Calculated properties

WC gives a (100) slab of tetragonal LaCuIn3 (space group I4mm) (6.8 Å film) (remark: doubtful) an electronic DOS in a window of about ±0.2 eV centered on the Fermi energy of 0.587 states/eV per atom.
HSE06 predicts that a (110) slab of orthorhombic BaPtPdAl2 (space group Cmme) (6.7 Å film) has a WF of 3.29 eV.
LDA gives a (100) slab of tetragonal Tl4InBr5 (space group I4/m) (15.5 Å film) an electron affinity (EA) of 3.55 eV.
HSE06+D3(BJ) gives monoclinic Sb2Te3Se2 (space group Cm) (remark: doubtful) a m_e* of 0.16 mₑ.